Calculated properties

Task: estimate the r2SCAN-D4//ωB97X-D3(BJ) result for the gas-phase dissociative ionization e⁻ + GaMe(SMe) → GaMe + SMe⁺ (rearranged) + 2 e⁻ (remark: not checked against measurements).
Answer: thermochemical threshold energy at 0 K 9.97 eV

Q: What does r2SCAN-D4//ωB97X-D3(BJ) give for the gas-phase dissociative ionization e⁻ + Zr(SiMe3)(OMe)3 → Zr(OMe)3 + SiMe3⁺ + 2 e⁻ (remark: not checked against measurements)?
A: The thermochemical threshold energy at 0 K is 8.61 eV.

Task: estimate the CCSD(T)//ωB97X-D3(BJ) result for the gas-phase dissociative ionization e⁻ + GaMe2(SiCl3) → GaMe2 + SiCl3⁺ + 2 e⁻ (remark: not checked against measurements).
Answer: thermochemical threshold energy at 0 K 11.01 eV

Q: What does PBE0-D3(BJ)//ωB97X-D3(BJ) give for the gas-phase dissociative electron attachment e⁻ + IrCp(CO)(NCMe) → IrCp(NCMe)⁻ + CO (NCMe: acetonitrile) (remark: not checked against measurements)?
A: The thermochemical threshold energy at 0 K is 1.30 eV.

Q: What does ωB97M-V//ωB97X-D3(BJ) give for the gas-phase ion-pair formation e⁻ + Mo(CO)(PMe3) → Mo(PMe3)⁻ (as loosely held pieces) + CO⁺ + e⁻ (remark: not checked against measurements)?
A: The thermochemical threshold energy at 0 K is 15.17 eV.

Q: What does PBE0-D3(BJ)//ωB97X-D3(BJ) give for the gas-phase dissociative ionization e⁻ + PtCl2(cod) → PtCl(cod) + Cl⁺ + 2 e⁻ (cod: 1,5-cyclooctadiene) (remark: not checked against measurements)?
A: The thermochemical threshold energy at 0 K is 16.65 eV.

Q: What does ωB97M-V//ωB97X-D3(BJ) give for the gas-phase dissociative ionization e⁻ + CoCp(CO)(NMe3) → Co(CO)(NMe3)⁺ + Cp + 2 e⁻ (remark: not checked against measurements; the double hybrid and the other functionals disagree; a ground state's spin is unsure)?
A: The thermochemical threshold energy at 0 K is 8.45 eV.

Q: What does PBE0-D3(BJ)//ωB97X-D3(BJ) give for the process ScCl₂(NiPr₂)(g) + e⁻ → ScCl₂(g) + NiPr₂⁺(g, rearranged) + 2e⁻ (remark: not checked against measurements)?
A: The thermochemical threshold energy at 0 K is 8.65 eV.

Task: estimate the r2SCAN-D4//ωB97X-D3(BJ) result for the gas-phase dissociative ionization e⁻ + TiF(NMe2) → TiF + NMe2⁺ (rearranged) + 2 e⁻ (remark: not checked against measurements).
Answer: thermochemical threshold energy at 0 K 9.47 eV

Q: What does r2SCAN-D4//ωB97X-D3(BJ) give for the gas-phase dissociative ionization e⁻ + Cu(acac)(PMe3) → Cu(PMe3) + acac⁺ (rearranged) + 2 e⁻ (acac: acetylacetonato) (remark: not checked against measurements)?
A: The thermochemical threshold energy at 0 K is 12.83 eV.

Task: estimate the CCSD(T)//ωB97X-D3(BJ) result for the gas-phase dissociative ionization e⁻ + PGMEA → CH3OCH2CH(O)CH3⁺ (rearranged) + CH3CO + 2 e⁻ (parent molecule: 1-methoxy-2-propyl acetate).
Answer: thermochemical threshold energy at 0 K 10.00 eV

Task: estimate the CCSD(T)//ωB97X-D3(BJ) result for the fragmentation of an isolated WOF₄(AsH₃) molecule into WOF₄⁻ and AsH₃ upon electron attachment (remark: not checked against measurements; some of this molecule's thresholds have a large triples correction).
Answer: thermochemical threshold energy at 0 K -2.06 eV